Simulation summary

Calculations on a T4-type C adatom (directly above a second-layer C) with a dangling bond backed by three Si, near SiO2 on the polar faces of 4H-SiC (0.5 Å into the amorphous SiO2 from interface 1, the Si face, (0001), of 4H-SiC against SiO2, total charge +1, reaction: among the atoms of C-H + H on an anion, a step that breaks C-H and C-H and forms C-C, Si-C and H-H) with r²SCAN (remark: one path at one site in one model; a more direct path may be much lower; more than one step, with one saddle converged; the same calculation in HSE06 missed its lab check) yield an energy of the transition state relative to the neutral dangling bond alone, H2 in the gas and a hole at the valence edge of 4H-SiC of -1.07 eV.
With harmonic transition-state theory on RPBE//rev-vdW-DF2, we obtain for the reaction Co(EtCp)2* + O* → Co(cyclo[C(CHCH3)CHCHCHCH])(EtCp)* + OH* on Co(0001) (remark: no saddle, and the path may rise further) a log10 of the forward rate constant in s⁻¹ (200 °C, per site at unit coverages) of 2.7, a log10 of the forward rate constant in s⁻¹ (300 °C, per site at unit coverages) of 4.5 and a log10 of the forward rate constant in s⁻¹ (400 °C, per site at unit coverages) of 5.7.
With r2SCAN + harmonic transition-state theory, we obtain for C_i migration in V2N (space group No. 162) (kick-out path with C replacing lattice N, slowest axis, lying in the (001) plane) (remark: not checked against measurements; the lowest interstitial has a host atom off its site, which may take a high barrier to reach; in the undisturbed crystal it would dissolve less, bind to vacancies more strongly and perhaps move faster; one saddle of the network is mostly a move of host atoms, with an assumed prefactor) a log10 of the diffusivity in m²/s (100 °C) of -43.0, a log10 of the diffusivity in m²/s (400 °C) of -26.8, a log10 of the diffusivity in m²/s (800 °C) of -19.4, an activation energy of diffusion (Arrhenius slope at 400 °C) of 2.68 eV and a log10 of the diffusion prefactor D0 in m²/s (400 °C) of -6.8.
Calculations on F on O's site next to Ga on Hf's site in HfZrO4 (space group Pc) (polar orthorhombic phase, Hf and Zr in alternate (001) planes, charge -1, spin 1/2, on the O site with 2 Hf and 1 Zr at a mean 2.11 Å, about C1 symmetry, nucleus: Zr with 7 O at 2.01 to 2.30 Å, 3.45 Å from the atom with the most spin) with DD-PBE0 on HSE06 geometries (remark: this charge is never the stable one; the isotropic part lacks core polarization) yield an axial ⁹¹Zr hyperfine coupling b (A∥ = a + 2b) of -0.84 MHz.
With rev-vdW-DF2//r2SCAN+rVV10, we obtain for the etch step (*O)3SiF + HF(g) + HF(g) → (*O)2SiF2 + *OH + HF(g) (HF breaking the Si-O back bond, with a second HF as the proton's relay) on α-cristobalite SiO2 (101) slab, NH2 coverage 4.9 nm⁻² (in-plane cell area of 1.63 nm²) (remark: not checked against measurements; the surface is metastable, as it has a lower form) a co-adsorption energy of both molecules before reaction (negative if bound) of -1.30 eV, a reaction energy (from the separated reactants to the separated products) of 0.32 eV, a reaction energy (from the separated reactants to the separated products, at the best site found) of -0.42 eV and a reaction energy (from the separated reactants to the adsorbed products, before desorption) of -0.25 eV.
With RPBE on r2SCAN+rVV10 geometries, we obtain for a short-circuited Pt(111)/Hf0.5Zr0.5O2(111)/Pt(111) capacitor with the film in the ferroelectric Pca2_1 phase (6 cation planes thick, ordered alloy, fcc Pt strained to fit the film, abrupt single-domain model, polarization counted from cubic fluorite, with 1/2 O removed and 1/2 N added for each outermost cation at its top interface, polarized toward the top interface) (remark: not checked against measurements; an electrode reconstructed; an electrode reconstructed in the reference capacitor) a shift of the top interface's electron barrier from the stoichiometric interface's of -0.19 eV.
Calculations on a Si atom (in C3H9Si; bonded to 3 C, and to O of the surface) of reacted SiHMe3 (split into C3H10OSi (with OH from the slab, with no bond to the surface) and H (on Si)) on Si0.5Ge0.5(100) surface with OH bound to the Si atom and H to the Ge atom of each dimer, on alternating sides of the row (θ = 0.82 nm⁻²) with HSE06 ΔSCF on r2SCAN+rVV10 geometries (remark: its lab check passed, but had no case like this; one random arrangement of the alloy; other products may be lower) yield a core-level Si 2p3/2 binding energy (from the vacuum level of the adsorbate-free surface, calibrated to one measured line) of 105.19 eV and a core-level Si 2p3/2 binding-energy shift (relative to the substrate's own line) of 1.46 eV.
Calculations on the gas-phase ligand exchange ZrCl4 + SiF4 → ZrCl3F + SiClF3 with transition-state theory with Eckart tunneling on ωB97M-V//ωB97X-D3(BJ) (remark: not checked against measurements; part of the path wasn't followed, so the barrier may be higher) yield a log10 of the reaction probability per collision (100 °C, high-pressure limit) of -13.5, a log10 of the reaction probability per collision (200 °C, high-pressure limit) of -11.6, a log10 of the reaction probability per collision (300 °C, high-pressure limit) of -10.3 and a log10 of the reaction probability per collision (400 °C, high-pressure limit) of -9.4.
With HSE06 on r2SCAN geometries, we obtain for 4H-SiC (P63mc) with Ti on 6.25% of the C sites (3.0×10²¹ cm⁻³) (periodic array of neutral dopants, site beside 4 Si (quasi-cubic), at the undoped r2SCAN lattice, site symmetry m, no spin-orbit coupling) (remark: not checked against measurements; the structure may be peculiar to so small a cell) a computed mean energy of the second-lowest impurity band in the gap (above the valence band edge) of 1.74 eV, a computed bottom of the second-lowest impurity band in the gap (above the valence band edge) of 1.65 eV, a computed top of the second-lowest impurity band in the gap (above the valence band edge) of 2.06 eV, a filling of the second-lowest impurity band in the gap of 100 %, a share on Ti of the second-lowest impurity band in the gap of 47 % and a share on Ti's neighbors of the second-lowest impurity band in the gap of 24 %.
With LAK on r2SCAN geometries, we obtain for an In atom (bonded to 5 O at 2.04 to 2.23 Å) in amorphous In-Ga oxide (In:Ga = 2:1) (defect-free, quenched sample 8) (remark: such values missed their lab check, which had only other elements; a learned potential made the glass) a quadrupole coupling C_Q of ¹¹⁵In of 298 MHz.
Calculations on the aqueous conversion of [MoO(C3H2O4)(H2O)3] (distorted octahedral, singlet, ligand bound by 2 carboxyl O) to [Mo(C3H2O4)(OH)2(H2O)2] (octahedral, triplet, ligand bound by 2 carboxyl O) (balanced by liquid water; ligand, in any protonation state: malonate) with PBE0-D3(BJ)/SMD//B3LYP-D4 with no outer waters (remark: not checked against measurements) yield a standard Gibbs energy change at 25 °C of -13.0 kJ/mol.
Calculations on the phosphorus-fluorine pair (PSi–FO) in ZrSiO4 (space group No. 141) (charge -1, spin 1/2, about C1 symmetry, nucleus: Zr with 7 O at 2.14 to 2.33 Å and 1 F at 2.18 Å, with the most spin) with HSE (remark: not checked against measurements; this charge is never the stable one) yield a quadrupole coupling eQVzz/h of ⁹¹Zr of -26.4 MHz and a field-gradient asymmetry η of 0.43.
With r²SCAN, we obtain for a Ga atom (bonded to 4 O; 3.56 Å from the defect) at an O vacancy (charge 0; the missing O was bonded to 2 Ga and 1 Zn; nearest metals Ga at 1.4 Å, Zn at 1.9 Å, Ga at 2.0 Å, Ga at 3.3 Å and Ga at 3.4 Å) in a-Ga-Zn-O (cation ratio Ga:Zn = 1:1) (remark: such values missed their lab check; a learned potential made the glass; the sign means little, as η is near 1) a quadrupole coupling C_Q of ⁷¹Ga of 14.4 MHz and a field-gradient asymmetry η of 0.98.
Calculations on a Ga atom (bonded to 4 O; 3.77 Å from the defect) at interstitial H (charge -1; as H on metal; nearest metals In at 1.8 Å, Ga at 2.5 Å, Ga at 2.7 Å, Ga at 2.9 Å and Ga at 3.0 Å) in a-In-Ga-O (cation ratio In:Ga = 1:5) with LAK on r2SCAN geometries (remark: such values missed their lab check; a learned potential made the glass; usually not the lowest form at this charge) yield a quadrupole coupling C_Q of ⁷¹Ga of -15.5 MHz.
Calculations on Gd on Ge's site in hexagonal GeO2 with DD-RSH-CAM (remark: this method missed its lab check on levels) yield an emission width at 300 K (electron capture at charge 0) of 0.81 eV.
Calculations on the elementary step SiH4* → SiH3* + H* on the Cl-precovered (6.3 per nm²) Si-terminated PtSi(011) surface, axes b < a < c (A = 1.58 nm²) with RPBE//rev-vdW-DF2 (remark: the surface itself rearranges; it binds differently on the clean surface) yield an energy of the transition state less that on the clean surface, both relative to the gas of 0.43 eV.
Calculations on germanium interstitial in amorphous Ni50Ta50 (geometry-optimized from the largest cavities, site average) with PBEsol on r2SCAN geometries (remark: not checked against measurements; a learned potential made the glass) yield a solution energy (against bulk Ge) of -0.21 eV and a solution energy at the easiest hop's saddle (against bulk Ge) of 0.99 eV.
Calculations on cleavage of the Si-O bond at Si(CH3)2-O by the OH⁻ anion in water, low-κ organosilicate ring model Si(CH3)2O(SiH2O)3 (microsolvated by 3 extra waters, 1 mol/L etchant, associative route) with ωB97M-V/SMD//B3LYP-D4 (remark: this method missed its lab check) yield a Gibbs energy barrier at 25 °C (largest rise from the reactants or any minimum reached first) of 67.1 kJ/mol, a log10 of the Eyring rate per bond in s⁻¹ (25 °C, 1 mol/L of etchant) of 1.0 and a log10 of the second-order Eyring rate constant per bond in L mol⁻¹ s⁻¹ (25 °C, dilute limit) of 1.0.
With HSE06 on r2SCAN geometries, we obtain for an O atom (bonded to 3 In; 3.77 Å from the defect) at interstitial H (charge -1; as a hydroxyl; nearest metals In at 2.4 Å, In at 2.7 Å, In at 2.8 Å, Ga at 2.9 Å and In at 3.4 Å) in a-InGaZnO (In:Ga:Zn = 10:1:1) (remark: such values missed their lab check; a learned potential made the glass; the structure isn't a minimum in HSE06; it may ionize in a larger cell; metals trap two of the electrons, and in HSE06 such forms are almost never as stable as charge +1; includes a lasting rearrangement of the glass) a quadrupole coupling C_Q of ¹⁷O of 4.49 MHz.
Calculations on a regular Si-Si bond with added S near the interface of SiO2 on Si(001) (0.2 Å deep in a-SiO2, measured from interface 2) with HISS (remark: one site in one model; one charge is only metastable; includes a wider rearrangement of the stack; the same calculation in HSE06 missed its lab check) yield a transition level above valence band of Si (+2/0) of -0.16 eV and a transition level above valence band of Si (+1/0) of -0.48 eV.
With r2SCAN+rVV10 with HSE06 band edges, we obtain for selenium replacing antimony (SeSb) in zincblende AlSb (remark: such peaks were too low in GaN; this method missed its lab check on levels) an emission peak if radiative (hole capture at charge 0) of 1.47 eV.
Calculations on bismuth replacing silicon (BiSi) in sinoite (Si2N2O) (spin magnetic moments of 0 and 1 μB in charge states -1 and -2, respectively) with HISS (remark: it has rearranged away from the named sites; one charge is never the lowest (negative U); such barriers missed their lab check, and real ones can be far lower) yield a classical capture barrier from the configuration-coordinate curves (electron capture at charge -1) of 0.07 eV and a Marcus capture barrier (electron capture at charge -1) of 0.06 eV.
With HSE06-D3(BJ)//r2SCAN+rVV10, we obtain for the reaction AlMe2* → AlMe* + Me* (further dissociation; following AlMe3 → AlMe2* + Me*; the grafted Al is bonded to two Ge of the surface) on bare Ge(100) with asymmetric dimers in a p(2×2) arrangement (surface supercell of 1.28 nm²) (remark: not checked against measurements) an activation barrier of 0.81 eV and a reverse barrier of 1.04 eV.
With harmonic transition-state theory on r2SCAN+rVV10//rev-vdW-DF2, we obtain for the reaction Ru(cymene)(chd)* + O* → Ru(cyclo[C(CH(CH3)2)CHCHC(CH2)CHCH])(chd)* + OH* on Ru(0001) precovered with 5.0 O per nm² (1.59 nm² cell, chd: 1,3-cyclohexadiene, cymene: p-cymene) (remark: the same calculation in rev-vdW-DF2 missed its lab check on clean surfaces' barriers; may be too fast, as any rise to the separated fragments isn't counted) a log10 of the forward rate constant in s⁻¹ (200 °C, per site at unit coverages) of 0.2, a log10 of the forward rate constant in s⁻¹ (300 °C, per site at unit coverages) of 2.3 and a log10 of the forward rate constant in s⁻¹ (400 °C, per site at unit coverages) of 3.9.
With r2SCAN+rVV10, we obtain for layer-doped Pca21 HfO2 (Y cation fraction 6.25%, adjacent cation planes parallel to the ab plane filled in succession, charge compensated by vacancies on 1.56% of the O sublattice) (zero stress, Hf30Y2O63 supercell, homogeneous polarization switching via the tetragonal phase) (remark: this method missed its lab check; real films switch at far lower fields) an intrinsic coercive field from the path's steepest slope (forward) of 15.0 MV/cm and an intrinsic coercive field from the path's steepest slope (backward) of 14.2 MV/cm.
Calculations on the reaction Ru(EtCp)2* → Ru(cyclo[C(CHCH3)CHCHCHCH])(EtCp)* + H* on Al-terminated RuAl(100) precovered with 22.3 Ru per nm² (1.61 nm² cell) with RPBE//rev-vdW-DF2 (remark: an adsorbate's ring lies on the surface, and has nearly left its metal; it may split as it lands; the search may have missed a lower arrangement of the layer) yield an activation barrier from the adsorbed reactant of 0.16 eV.
With rev-vdW-DF2, we obtain for an ordered monolayer of the alkene C13H27N (Si-H* + R-CH=CH2 → Si-CH2CH2R*, R = 11-aminoundecyl) on Si(111) surface whose outermost atoms are each bonded to one terminal H (3.13 molecules per square nanometre, with 2 in the computational cell) (remark: this kind of calculation missed its lab check; such changes were mostly too negative) a change in work function on coating (the step in the vacuum level, with no band bending) of -1.38 eV.
With r2SCAN+rVV10//rev-vdW-DF2, we obtain for the reaction Si2H6* → 2 SiH3* on Ni/Si-terminated NiSi(111) precovered with 0.6 iPr-dad per nm² (1.54 nm² cell, iPr-dad: 1,4-diisopropyl-1,4-diazabutadiene) (remark: the same calculation in rev-vdW-DF2 missed its lab check on clean surfaces' barriers; an adsorbed state may be short-lived) an activation barrier from the adsorbed reactant of 0.48 eV.
With r²SCAN, we obtain for the vacancy-yttrium pair (VO–YHf) in monoclinic HfO2 (at the O site with 3 Hf neighbors (average distance 2.08 Å), spin moment 0 μB in the +1 charge state and 1 μB in the 0 charge state, with the 0 charge state in a metastable structure) (remark: the host also self-traps holes; such energies were too low in their lab check) a vertical emission energy if radiative (hole capture at charge 0) of 1.89 eV and a vertical photoionization energy (hole release from charge +1) of 4.34 eV.
Calculations on Ca-substituted m-phase Hf0.75Zr0.25O2 (P21/c) with a Ca cation fraction of 6.25% and a compensating O-vacancy fraction of 3.12% (zero stress, one Hf23Zr7Ca2O62 special quasirandom structure (SQS)) with HSE (remark: not checked against measurements) yield a computed band gap (counting any defect levels) of 5.37 eV.
With GGA-PBEsol, we obtain for randomly placed Ta atoms on Ir sites in Ir (space group Fm-3m) (5.8 per 100 lattice sites) a density of 22.3 g/cm³ and a volume change from the perfect crystal with as many sites (uncertain by 0.5 points or more) of 1.1 %.
Calculations on scandium replacing boron (ScB) in c-BN (charge 0, atom: N with 3 B at 1.51 Å and 1 Sc at 1.89 Å, 1.9 Å from the defect) with r2SCAN ΔSCF (remark: such values missed their lab check) yield a core-level N 1s binding-energy shift (relative to the perfect crystal) of -1.16 eV, an initial-state part of the N 1s shift (relative to the perfect crystal) of -1.14 eV and a final-state (screening) part of the N 1s shift (relative to the perfect crystal) of -0.02 eV.